Simulation summary

With PBEsol, we obtain for Cd₂Mg₄S₃Se₃ [P3m1] a lowest optical phonon at the zone centre (negative if imaginary) of 24.78 cm⁻¹.
Calculations on InGeSbI6 [P312] with r2SCAN yield a lowest optical phonon at the zone centre (negative if imaginary) of 12.53 cm⁻¹, a mean electronic relative permittivity of 6.771 and a long-wavelength refractive index (mean over directions) of 2.602.
With PBEsol, we obtain for Cd₅Ag [P4/mmm] a lowest optical phonon at the zone centre (negative if imaginary) of 25.35 cm⁻¹.
Calculations on FePS [P2₁/c] with PBEsol yield a lowest optical phonon at the zone centre (negative if imaginary) of 197.6 cm⁻¹.
With HSE06, we obtain for Rb₂SrSnTe₄ [I4̄2m] a lowest optical phonon at the zone centre (negative if imaginary) of 46.69 cm⁻¹.
With PBEsol, we obtain for Al4As3Sb [Pmm2] a lowest optical phonon at the zone centre (negative if imaginary) of 64.55 cm⁻¹.
With r2SCAN+D3(BJ), we obtain for PCl₂Br [P1] (cell parameters taken from AsCl₂Br) a lowest optical phonon at the zone centre (negative if imaginary) of 46.06 cm⁻¹.
With HSE06, we obtain for Rb2TeO4 [I4/mmm] a lowest optical phonon at the zone centre (negative if imaginary) of 95.77 cm⁻¹.
Calculations on Hf₆Nb₂WIn₃ [Cmmm] with PET-OMat-S (machine-learned potential) yield a lowest optical phonon at the zone centre (negative if imaginary) of 52.97 cm⁻¹.
With r2SCAN+rVV10, we obtain for Ti₂PdTe₃Se₃ [R3] (cell parameters taken from PdPt₂Te₃Se₃) a lowest optical phonon at the zone centre (negative if imaginary) of 67.76 cm⁻¹.
Calculations on Li₂TiF₆ [P3̄1m] with HSE06 yield a lowest optical phonon at the zone centre (negative if imaginary) of 179.5 cm⁻¹.
With r2SCAN, we obtain for ZnNbF₆ [P312] (at p = 20 GPa) a lowest optical phonon at the zone centre (negative if imaginary) of 95.28 cm⁻¹.